Calculated properties

Q: What does rev-vdW-DF2 give for the band of the bend of OH bonded to Hf and Si (one mode per cell) at the reacting site after the step Hf-O-H* + SiH(NMe2)3 → Hf-O-SiH(NMe2)2* + HNMe2 (earlier: HfCl4 binds at O-H and loses Cl as HCl, then H2O replaces the grafted group's Cl with OH, releasing HCl (three times)) on α-cristobalite SiO2(101) slab bearing 4.9 single silanols (≡Si-OH) per square nanometer of surface (cell area 1.6 nm²) (remark: such values missed their lab check in r2SCAN+rVV10; the product may have lower forms)?
A: The harmonic frequency ω is 989 cm⁻¹.